Simulation summary

r2SCAN predicts that monoclinic AlAsGa2Te3 (space group Cm) has a formation enthalpy of -0.44 eV/atom.
r²SCAN+U predicts that triclinic BaF48Mn23 (space group P1) has a formation enthalpy of -2.99 eV/atom.
r2SCAN predicts that Au9Si2O8(NO3) (space group P1) has a formation enthalpy of -0.64 eV/atom.
r2SCAN gives tetragonal LiMn2Ni9 (space group P4/mmm) a formation enthalpy of -0.10 eV/atom.
r2SCAN predicts that monoclinic CoLa6Pd2 (space group P21/c) has a formation enthalpy of -0.37 eV/atom.
PBEsol predicts that tetragonal Ge2Rh2Y (space group I4/mmm) has a formation enthalpy of -0.94 eV/atom.
r2SCAN gives shirokshinite (K0.5Na0.5MgSi2O5F) a formation enthalpy of -3.08 eV/atom.
r²SCAN+rVV10 gives rhombohedral In2SnTe (space group R3m) a formation enthalpy of -0.16 eV/atom.
r2SCAN gives rhombohedral C2TaTh (space group R-3m) (spin-restricted) a formation enthalpy of -0.48 eV/atom.
r²SCAN+rVV10 gives monoclinic Ca3CuPd (space group P21/m) a formation enthalpy of -0.33 eV/atom.
HSE06 gives orthorhombic La2O4SeSi (space group Pbcm) a formation enthalpy of -3.21 eV/atom.
r2SCAN predicts that orthorhombic Ca3HgPd3 (space group Cmcm) has a formation enthalpy of -0.68 eV/atom.
PBEsol predicts that trigonal Pd2Rh (space group P-3m1) has a formation enthalpy of 0.06 eV/atom.
r2SCAN predicts that monoclinic BaNaO3Tl (space group C2/c) has a formation enthalpy of -1.74 eV/atom.
r2SCAN predicts that monoclinic O31Pt16 (space group Cm) (spin-restricted) has a formation enthalpy of -0.58 eV/atom.
r²SCAN+rVV10 gives cubic ordered In0.25Al0.75As (space group P-43m) a formation enthalpy of -0.53 eV/atom.